Formula  Method  Remark  Result
ligand-to-surface H transfer converting Ti(CH3CH(CH2)CH3)Cl3* to Ti(CH3C(CH2)CH3)Cl3* + H* on Al3Ti(110) (Al-terminated)  harmonic transition-state theory on rev-vdW-DF2  this method missed its lab check on barriers; further bonds break past the saddle  log10 kf(200 °C) in s⁻¹ 6.2; log10 kf(300 °C) in s⁻¹ 7.4; log10 kf(400 °C) in s⁻¹ 8.3; log10 of the reverse rate constant in s⁻¹ at 300 °C, per site at unit coverages 10.6
dissociation of adsorbed Al(CH3)3I into adsorbed Al(CH3)3 and I on Mo(110)  harmonic transition-state theory on rev-vdW-DF2  this method missed its lab check on barriers; an adsorbate has partly split; a pose with a barely broken bond is lower; further bonds break past the saddle  log10 kf(200 °C) in s⁻¹ 12.6; log10 kf(300 °C) in s⁻¹ 12.7; log10 kf(400 °C) in s⁻¹ 12.7
decomposition of chemisorbed or physisorbed CH2CCCCH2 to surface-bound CH2CCCCH and H on Co/Si-terminated CoSi2(110)  harmonic transition-state theory on rev-vdW-DF2  this method missed its lab check on barriers  log10 kf(200 °C) in s⁻¹ 7.4; log10 kf(300 °C) in s⁻¹ 8.4; log10 kf(400 °C) in s⁻¹ 9.0; log10 of the reverse rate constant in s⁻¹ at 300 °C, per site at unit coverages 9.4; log10 of the reaction probability per gas-surface collision at 300 °C 0.0
MoH* → Mo* + H* on Si-terminated Mo3Si(110)  harmonic transition-state theory on rev-vdW-DF2  this method missed its lab check on barriers  log10 kf(200 °C) in s⁻¹ 8.4; log10 kf(300 °C) in s⁻¹ 9.3; log10 kf(400 °C) in s⁻¹ 9.9; log10 of the reverse rate constant in s⁻¹ at 300 °C, per site at unit coverages 11.9